1. SrAgAu$_2$Ga$_2$ (space group P-3m1, no. 164): r²SCAN real dielectric function ε$_1$(633 nm) -4.4, imaginary part of the dielectric constant at a wavelength of 633 nm 15
2. RhPd$_2$PtSn$_2$ (space group Pmc2$_1$, no. 26): r²SCAN real dielectric function ε$_1$(633 nm) -4.4, imaginary part of the dielectric constant at a wavelength of 633 nm 19